crystal	space group	method	E_f [eV/atom]
Pr2MgAu5Zn2	R-3m	r2SCAN	-0.63
NaLiCrO₄	Cmcm	r2SCAN	-2.08